Simulation summary

At the r2SCAN ΔSCF on r2SCAN+rVV10 geometries level, a Ti atom (in C4H12N2Ti; bonded to 2 N, and to 3 O of the surface) of the adsorbed product of the step O-H* + O-Ti(NMe2)3* → (O)2Ti(NMe2)2* + HNMe2 (earlier: Ti(NMe2)4 binds at O-H and loses NMe2 as HNMe2) on TiO2(001) (anatase, hydroxylated, terminal OH at 4.7 nm⁻²) (0.78 nm⁻² coverage) (remark: its lab check passed, but had no case like this; the real surface's full reconstruction is left out; its calibration, in a metal, may not carry over; the product may have lower forms; less sure for a transition metal in a compound) shows a Ti 2p3/2 core ionization energy (relative to the vacuum level of the surface with no adsorbate, calibrated using one experimental peak) of 462.34 eV.
According to PBEsol ΔSCF on r2SCAN+rVV10 geometries, a surface Ti atom (bonded to 5 N, and to O of the adsorbate; 0.1 Å above the adsorbate-free surface's top heavy atom; one of 2 alike) beside intact adsorbed MoO2Cl2 on bare TiN(100) (coverage 0.86 per nm²) (remark: its lab check passed, but had no case like this; its calibration, in a metal, may not carry over) has a Ti 2p3/2 core-level binding energy (CLBE, Fermi-level reference, aligned to one measured peak) of 455.11 eV.
At the PBEsol ΔSCF on r2SCAN+rVV10 geometries level, a surface Ti atom (bonded to 8 Si, and to N of the adsorbate; level with the adsorbate-free surface's top heavy atom) beside intact adsorbed N2H4 on pristine (001) facet of C54-type TiSi2 (0.64 nm⁻² coverage) (remark: its lab check passed, but had no case like this; the thin slab distorts; the surface is metastable, as it has a lower form; its calibration, in a metal, may not carry over) shows a Ti 2p3/2 core-level binding energy (CLBE, Fermi-level reference, aligned to one measured peak) of 453.95 eV.
According to PBEsol ΔSCF on r2SCAN geometries, a Ti atom (bonded to 1 H at 1.78 Å and 6 N at 2.05 to 2.18 Å; bonded to the added H; 2.2 Å into the electrode from the electrode's outer plane) at interstitial H (3.2 Å into the electrode from the electrode's outer plane) in a stack of amorphous HfO2 between TiN(001) electrodes with 5.2 more O per nm² (remark: atoms' shifts narrowly missed their lab check; one small model of the interface; the stack has a lower, rebuilt form) has a Ti 2p3/2 core-electron binding energy (CEBE) from the Fermi level, with one-line calibration to experiment of 455.54 eV, a Ti 2p CLS vs. the average BE in the defect-free electrode interior of 0.03 eV, a Ti 2p binding energy shift due to initial-state effects, relative to the line averaged over the electrode interior before the defect is introduced of 0.02 eV and a screening term of ΔBE(Ti 2p) vs. avg. BE inside the electrode without the defect of 0.01 eV.